First-principles data

Crystal, Functional, Remark, Result
amorphous Zr53Pb47 oxide, r2SCAN+rVV10, a learned potential made the glass, density 6.666 g/cm³; Young's modulus 56.7 GPa; mean coordination of the cations 5.30; mean bond length 2.224 Å; formation energy -2.71 eV/atom
"SiO2–B2O3–Li2O glass (76.5 mol% SiO2, 16 mol% B2O3, 7.4 mol% Li2O)", r2SCAN+rVV10, a learned potential made the glass, density 2.273 g/cm³; Young's modulus 59.2 GPa; mean coordination of the cations 3.74; mean bond length 1.617 Å; formation energy -2.82 eV/atom
"In2O3–Ga2O3–HfO2 glass (75.2 mol% In2O3, 15.2 mol% Ga2O3, 9.5 mol% HfO2)", r2SCAN+rVV10, a learned potential made the glass, density 6.789 g/cm³; Young's modulus 111 GPa; mean coordination of the cations 5.44; mean bond length 2.120 Å; formation energy -1.93 eV/atom
Ga15Ge20Te30Se35 glass (at.%), r2SCAN+rVV10, a learned potential made the glass, density 4.966 g/cm³; Young's modulus 24.7 GPa; mean coordination 2.87; mean bond length 2.529 Å; formation energy -0.225 eV/atom
Si0.76B0.24O1.41N0.31 glass, r2SCAN+rVV10, a learned potential made the glass, density 2.163 g/cm³; Young's modulus 69.4 GPa; mean coordination of the cations 3.72; mean bond length 1.600 Å; formation energy -2.44 eV/atom
glassy Zr64Co36 (at.%), r²SCAN, a learned potential made the glass, density 7.232 g/cm³; mean coordination 12.4; mean bond length 2.974 Å; formation energy -0.0807 eV/atom
"Ta2O5–La2O3–HfO2 glass (47.2 mol% Ta2O5, 41.5 mol% La2O3, 11.3 mol% HfO2)", r2SCAN+rVV10, a learned potential made the glass, density 7.327 g/cm³; Young's modulus 80.7 GPa; mean coordination of the cations 6.50; mean bond length 2.244 Å; formation energy -3.44 eV/atom
"SnO2–SiO2–WO3 glass (51 mol% SnO2, 29 mol% SiO2, 20 mol% WO3)", r2SCAN+rVV10, a learned potential made the glass, density 5.162 g/cm³; Young's modulus 75.9 GPa; mean coordination of the cations 5.05; mean bond length 1.912 Å; formation energy -2.13 eV/atom
amorphous Ge32S48Te20, r2SCAN+rVV10, a learned potential made the glass, density 3.648 g/cm³; Young's modulus 20.8 GPa; mean coordination 2.67; mean bond length 2.355 Å; formation energy -0.192 eV/atom
Si0.84Al0.16O0.61N0.87 glass, r2SCAN+rVV10, a learned potential made the glass, density 2.918 g/cm³; Young's modulus 197 GPa; mean coordination of the cations 4.03; mean bond length 1.727 Å; formation energy -1.80 eV/atom
amorphous Ge5Se48Te47, r2SCAN+rVV10, a learned potential made the glass, density 5.043 g/cm³; Young's modulus 16.4 GPa; mean coordination 2.24; mean bond length 2.590 Å; formation energy 0.0635 eV/atom
glassy Co55Cu7Zr7B31 (at.%), r²SCAN, a learned potential made the glass, density 7.814 g/cm³; mean coordination 11.7; mean bond length 2.400 Å; formation energy -0.0856 eV/atom
"Ta2O5–Bi2O3–Al2O3–Nb2O5 glass (50 mol% Ta2O5, 30 mol% Bi2O3, 12 mol% Al2O3, 8 mol% Nb2O5)", r2SCAN+rVV10, a learned potential made the glass, density 7.305 g/cm³; Young's modulus 72.7 GPa; mean coordination of the cations 5.49; mean bond length 2.059 Å; formation energy -2.63 eV/atom
amorphous Si88Al7B5 oxide, r2SCAN+rVV10, a learned potential made the glass, density 2.227 g/cm³; Young's modulus 68.1 GPa; mean coordination of the cations 3.95; mean bond length 1.618 Å; formation energy -2.96 eV/atom
amorphous Si35B34Al31 oxynitride with 20% N, r2SCAN+rVV10, a learned potential made the glass, density 2.487 g/cm³; Young's modulus 99.5 GPa; mean coordination of the cations 3.70; mean bond length 1.636 Å; formation energy -2.47 eV/atom
"B2O3–CaO–SiO2–Al2O3 glass (35.2 mol% B2O3, 31 mol% CaO, 28.2 mol% SiO2, 5.6 mol% Al2O3)", r2SCAN+rVV10, a learned potential made the glass, density 2.408 g/cm³; Young's modulus 55.6 GPa; mean coordination of the cations 4.12; mean bond length 1.816 Å; formation energy -2.88 eV/atom